Computed values

Formula	Space group	System	Functional	Total spin magnetic moment of the cell [μB]	Maximum site-projected spin moment [μB]
GeSiO₄	I4̄	Si-site Sb, 1 in 5	PBE	1	0.168
ilmenite-type MnNiO3	R-3	neutral Mn vacancy, 40-atom cell	r2SCAN+rVV10	7	2.435